zinc-blende BP, As incorporated on the B sublattice (AsB), charge +1, 1 unpaired electron, no free-carrier scattering by r²SCAN + T-matrix and Boltzmann transport (remark: this method missed its lab check on dopants that give free carriers; leaves out scattering by the defect's spin or reorientation) => lattice contribution to the thermal conductivity at 300 K with 1 × 10¹⁷ defects per cm³ 466 W/(m·K), phononic thermal conductivity at 300 K with 1 × 10¹⁸ defects per cubic centimeter 429 W/(m·K), κL at 300 K with 1 × 10¹⁹ defects/cm³ 317 W/(m·K), lattice thermal conductivity κL (300 K, 1e20 defects/cm³) 146 W/(m·K), lattice thermal conductivity κL (300 K, 1e21 defects/cm³) 46.4 W/(m·K)
gaseous BH2(CO)⁻, singlet, anion of: carbonyldihydridoboron by ωB97X-D3(BJ) => Hirshfeld charge on B -0.32 e, partial charge per H atom (Hirshfeld) -0.12 e, total Hirshfeld charge of the carbon monoxide ligand -0.44 e